According to r²SCAN, Ba3Sr in Fm-3m has a heat of formation of 0.01 eV atom⁻¹.

At the r²SCAN level, TiSn2Se6 in C2/m, No. 12 (remark: doubtful: it includes the strain energy of another functional's geometry) shows a heat of formation of -0.67 eV atom⁻¹.

According to GGA-PBEsol, HfVC in Pmn2_1, No. 31 has a heat of formation of -0.51 eV atom⁻¹.

According to GGA-PBEsol, La2Ir in Pnnm, No. 58 has a heat of formation of -0.51 eV atom⁻¹.

According to PBEsol+D3, In2GaAlN4 in R3m, No. 160 has a heat of formation of -0.62 eV atom⁻¹.

According to PET-OMAD-S (machine-learned potential), Sc4HfTiIr6 in C2/m, No. 12 has a heat of formation of -0.96 eV atom⁻¹.

According to r²SCAN, Ba2YSbO6 in R-3 has a heat of formation of -3.02 eV atom⁻¹.

At the GGA-PBEsol level, MgRhAgGa in F-43m, No. 216 shows a heat of formation of -0.36 eV atom⁻¹.

According to r²SCAN, Pt2CdB in P-3m1, No. 164 (remark: doubtful: it relaxed to a cell whose proportions differ from the given one's by over 8%) has a heat of formation of -0.20 eV atom⁻¹.

At the DFT-LDA level, ScSb3Se4Te2 in Pm, No. 6 shows a heat of formation of -0.50 eV atom⁻¹.

According to vdW-DF2, Ca2LaTaO6 in C2/m, No. 12 has a heat of formation of -3.52 eV atom⁻¹.

At the DFT-LDA level, AgCuO2 in C2/m (remark: doubtful: it includes the strain energy of another functional's geometry) shows a heat of formation of -0.56 eV atom⁻¹.

At the GGA-PBEsol level, 6H-zinc sulphide shows a heat of formation of -0.83 eV atom⁻¹. In the lab, ZnS (cubic, F-43m) shows a formation enthalpy of -205.2 kJ/mol, or -1.063 eV/atom (298 K).

At the r²SCAN level, Al5P2Sb3 in R3m, No. 160 shows a heat of formation of -0.37 eV atom⁻¹.

At the r²SCAN level, Na3Ag3Sb2 in R-3m, No. 166 shows a heat of formation of -0.34 eV atom⁻¹.

At the DFT-LDA level, Ca6HfS8 in Fm-3m, No. 225 shows a heat of formation of -2.22 eV atom⁻¹.